Calculated properties

r2SCAN+U shifted to the HSE06 gap gives FeS2O6 [P-1] a photon energy hν at the 1 per micron onset of direct absorption of 3.98 eV, a calculated absorption threshold measured from the band-gap energy of 0.17 eV, a photon energy hν at the 10 per micron onset of direct absorption of 5.44 eV, a direct optical absorption coefficient α at λ = 589 nm of 0.00 per μm and an ideal PCE at 0.5 μm absorber thickness (direct transitions only) of 0.1 %.
DFT-r2SCAN predicts that Yb2Zn(SO4)2(TeO3)2 [#2] has a valence band effective density of states Nv at 300 K of 6.3e+20 cm⁻³, an energy separation to the next valence band of the same spin of 0.01 eV and an E_VBM − E_VBM(opposite spin) of 0.04 eV.
DFT-r2SCAN predicts that Mg3Zn2As4 [#12] has an optical dielectric constant (real part, 633 nm) of 14 and an imaginary part of the dielectric constant at a wavelength of 633 nm of 4.2.
DFT-r2SCAN predicts that ZrMn6Al6 [#44] has an orbital-resolved DOS at EF for Zr 4d (eV⁻¹ per Zr atom) of 0.61, an orbital-resolved DOS at EF for Mn 3d (eV⁻¹ per Mn atom) of 0.47 and an orbital-resolved DOS at EF for Al 3p (eV⁻¹ per Al atom) of 0.19.
r2SCAN+rVV10 gives Sn3S2Br2 [#12] an effective electron mass at 5° to the c direction of 0.20 mₑ, an effective mass of electrons along the crystallographic b axis of 0.23 mₑ and a CB effective mass me* at 5° from the a* direction of 0.47 mₑ.
r2SCAN + spin-orbit coupling predicts that TlScSb2O8 [Cmmm] has a SOC-induced valence-band spin splitting of 0.00 meV, a valence-band spin-splitting coefficient α of 0.00 eV Å, a CB spin splitting of 0.00 meV and a spin-splitting coefficient α for conduction electrons of 0.00 eV Å.
DFT-r2SCAN predicts that LiLa2Rh4As3 [P-4m2] has a D(EF) of 0.35 per eV per atom.
r2SCAN+U predicts that Co2P2O7·2H2O [#14] has a magnetic moment per atom of 0.0 μB/atom.
DFT-r2SCAN predicts that CuAu6Sn [#123] has an optical dielectric constant (real part, 633 nm) of -10 and an imaginary part of the dielectric constant at a wavelength of 633 nm of 13.
DFT-r2SCAN predicts that NaCa2AsO [P4/mmm] has an E_f of -1.9 eV per atom.
r2SCAN+rVV10 predicts that Y3In3ZrTe8 [#166] (remark: metallic, and in good metals electrons carry most of the heat) has a Pugh's ratio B/G of 1.29, a compressional wave velocity of 3.21 km/s, a speed of sound (transverse waves) of 1.98 km/s, a Debye sound velocity vD of 2.19 km/s, a Debye temperature (ΘD) of 201 K and a κph,min of 0.38 W m⁻¹ K⁻¹.
DFT-HSE06 gives ZnCr3O(PO4)3 [#11] a calculated direct band gap of 3.56 eV.